According to PET-OMat-S (machine-learned potential), ZnBeCu4Ge2Se6Te2 in Pm, No. 6 (-1.6% biaxial strain in the (001) plane) has a volume of 22.5 Å³/atom.